DFT results

compound & symmetry & case & functional & remark & result & experimental value \\
\hline
RbCuMnTe$_{2}$ & I$\bar{4}$m2, No. 119 & +2.4% axial strain in the [001] direction & MACE-MPA-0 (machine-learned potential) & - & average volume per atom 30.2 Å3/atom & - \\
Cd$_{3}$SnZnSe$_{5}$ & R3m, No. 160 & - & DFT-HSE06 & - & calculated band gap 0.00 eV & - \\
MgLa$_{3}$O & Pm$\bar{3}$m, No. 221 & +2% axial strain in the [001] direction & MACE-MPA-0 (machine-learned potential) & - & average volume per atom 26.7 Å3/atom & - \\
InGa$_{3}$Al$_{4}$N$_{8}$ & P3m1, No. 156 & +0.75% axial strain in the [0001] direction & GLLB-SC & - & calculated band gap 2.52 eV & - \\
Ca$_{3}$In$_{3}$Sn$_{2}$VO$_{14}$ & P321, No. 150 & - & DFT-r2SCAN & doubtful: two programs disagree under PBEsol & median photon energy of the optical transitions 6.819 eV & - \\
Ta$_{2}$Sn$_{2}$S$_{7}$Se & P3m1, No. 156 & [11$\bar{2}$0]–[1$\bar{1}$00] shear strain: +4.5% & r2SCAN+rVV10 & - & calculated band gap 0.00 eV & - \\
MnFeCo$_{2}$Ni & Fmm2, No. 42 & - & SevenNet-0 (machine-learned potential) & doubtful: it relaxed to a cell whose proportions differ from the given one's by over 8% & E$_{form}$ 0.04 eV atom⁻¹ & - \\
TiSeS$_{4}$ & P2/m, No. 10 & ε$_{biax}$ = -2.4% in the (100) plane & rev-vdW-DF2 & - & calculated lowest direct band-gap energy E$_{dir}$ 0.647 eV & - \\
LiCuHgSnTe$_{4}$ & I$\bar{4}$, No. 82 & - & SevenNet-0 (machine-learned potential) & - & compression modulus 31 GPa & - \\
Au$_{2}$GeSe$_{3}$ & Cmc2$_{1}$, No. 36 & ε$_{biax}$ = +0.75% in the (100) plane & rev-vdW-DF2 & - & average volume per atom 25.7 Å3/atom & - \\
tetragonal SrHfO$_{3}$ & - & - & DFT (LDA) & - & calculated band gap 4.10 eV & SrHfO3 (cubic perovskite, Pm-3m): band gap 6.1 eV \\
Hg3STe2 & Imm2 & - & vdW-DF2 & without LO-TO splitting & maximum zone-center phonon frequency (no LO-TO splitting) 198 cm-1 & - \\
TiMo2Cu & P4mm & - & DFT-HSE06 & - & DOS within ~0.2 eV of E$_{F}$ 0.658 states/eV per atom & - \\
Y$_{4}$In$_{2}$O & P2$_{1}$/m, No. 11 & - & DFT-r2SCAN & - & DOS within ~0.4 eV of E$_{F}$ 0.530 states/eV per atom & - \\
Cd$_{3}$Hg$_{2}$ZnTe$_{6}$ & Cm, No. 8 & - & DFT-r2SCAN & - & minimum first-shell distance around Zn 2.658 angstrom; longest Zn–neighbour distance in the first coordination sphere 2.709 angstrom & - \\
NbV5 & Cmmm & - & DFT-PBEsol & - & density 6.993 g/cm³; average nearest-neighbor distance ⟨d$_{NN}$⟩ 2.531 angstrom; a-axis length 4.266 angstrom; lattice constant b 12.83 angstrom; unit-cell edge length c 3.015 angstrom; average of the 14 shortest interatomic distances from the Nb site 2.822 angstrom & - \\